Q: What does revPBE give for La2YLuO6 in Pm?
A: The average electron effective mass is 0.65 m_e.

Q: What does DFT (r2SCAN) give for half-Heusler ZrCoAs (remark: doubtful)?
A: The average electron effective mass is 2.25 m_e.

Q: What does DFT-PBEsol give for Ga2AlSbAs2 in Cm?
A: The average electron effective mass is 0.04 m_e.

Q: What does DFT-PBEsol give for GeSiO4 in Cmmm (on the lattice of SnSiO4)?
A: The average electron effective mass is 0.21 m_e.

Q: What does DFT (LDA) give for Sc6Se2Te7 in C2/m (remark: doubtful)?
A: The average electron effective mass is 0.54 m_e.

Q: What does DFT-PBE give for a 2D slab of WMo3S8 (+3% uniaxial strain along the shortest lattice vector)?
A: The average electron effective mass is 0.39 m_e.

Task: estimate the DFT-PBE result for GaB3P4 in P-43m.
Answer: average electron effective mass 0.25 m_e

Q: What does DFT-PBE give for Sn3PtS7Se in R3m (under uniaxial strain of +1% in the [0001] direction) (remark: doubtful)?
A: The average electron effective mass is 0.51 m_e.

Q: What does DFT-PBEsol give for LiScSe2 in Imma?
A: The average electron effective mass is 0.39 m_e.

As measured, unstrained SiC (phase not stated) has an electron mass of 0.6 m_e (mean value).
Task: estimate the GFN1-xTB (tight binding) result for 21R-silicon carbide in R3m (-1% isotropic strain within the (0001) plane).
Answer: average electron effective mass 0.59 m_e

Task: estimate the PBE+D3(BJ) result for WSSe in P-3m1 (+1% biaxial strain in the (0001) plane) (remark: doubtful: the gap is so narrow that the bands may be inverted).
Answer: average electron effective mass 0.72 m_e

Task: estimate the DFT-PBEsol result for chalcopyrite copper aluminium diselenide.
Answer: average electron effective mass 0.11 m_e

Task: estimate the PBE+D3 result for chalcopyrite magnesium silicon phosphide.
Answer: average electron effective mass 0.35 m_e

Q: What does r2SCAN+rVV10 give for ScGeBi3Te7 in P3m1?
A: The average electron effective mass is 0.23 m_e.

Q: What does DFT-PBE give for InAl2P2As in Imm2 (fixed GaAl2P2As cell)?
A: The average electron effective mass is 0.33 m_e.

Experimentally, unstrained SrO (phase not stated) has an electron mass of 0.54 m_e (600 to 700 K, Hall mobility).
Q: What does revPBE+D3(BJ) give for SrO in Fm-3m (on the lattice of BaO)?
A: The average electron effective mass is 0.33 m_e.

Q: What does LAK give for AlGa3N4 in P-43m (fixed Sc3AlN4 cell)?
A: The average electron effective mass is 0.14 m_e.

Task: estimate the r2SCAN+D4 result for MgCd2ZnO4 in P3m1.
Answer: average electron effective mass 0.17 m_e

Q: What does WC give for RbNa5S6 in Amm2 (-1.5% biaxial strain in the (010) plane)?
A: The average electron effective mass is 0.34 m_e.

Task: estimate the rev-vdW-DF2 result for CrAlO2Cl2 in Pmm2 (under uniaxial strain of +1.5% in the [010] direction) (remark: doubtful).
Answer: average electron effective mass 1.33 m_e

Task: estimate the DFT (LDA) result for ScGe2SbS5 in P3m1 (remark: doubtful).
Answer: average electron effective mass 0.74 m_e

Q: What does DFT-PBE give for GeSi5N8 in I-4 (+1% isotropic strain within the (110) plane)?
A: The average electron effective mass is 0.66 m_e.

Q: What does DFT-PBE give for LaYAl2O6 in P4/mmm?
A: The average electron effective mass is 0.51 m_e.

Task: estimate the DFT-PBE result for matlockite-type BaFI (under uniaxial strain of -2.25% in the [110] direction).
Answer: average electron effective mass 0.55 m_e

Task: estimate the DFT-PBE result for HT-clinoenstatite magnesium metasilicate (under biaxial strain of +1.5% in the (001) plane, other dimensions fixed).
Answer: average electron effective mass 0.43 m_e

Task: estimate the GFN1-xTB (tight binding) result for HfTi3O8 in C2/m (under +0.75% shear between [100] and [010]) (remark: doubtful).
Answer: average electron effective mass 1.30 m_e

Q: What does rev-vdW-DF2 give for CdBi4Te7 in P-3m1 (remark: doubtful: the gap is so narrow that the bands may be inverted)?
A: The average electron effective mass is 0.09 m_e.

Q: What does DFT-PBEsol give for BiAlO3 in R3m?
A: The average electron effective mass is 0.29 m_e.

Task: estimate the rVV10 result for GaB2N3 in Fmm2.
Answer: average electron effective mass 0.55 m_e

Q: What does RPBE give for RbAu3S2 in C2/m?
A: The average electron effective mass is 0.37 m_e.

Q: What does GLLB-SC give for bulk Janus 3R-MoSSe (-1% isotropic strain within the (0001) plane)?
A: The average electron effective mass is 0.54 m_e.

Task: estimate the DFT (LDA) result for HfPtS2Se2 in P2/m (remark: doubtful).
Answer: average electron effective mass 0.43 m_e